DFT results

At the SevenNet-0 (machine-learned potential) level, chromium titanium aluminum carbide (TiCr₂AlC₂) (space group P6₃/mmc) shows a V/N of 11 Å3/atom.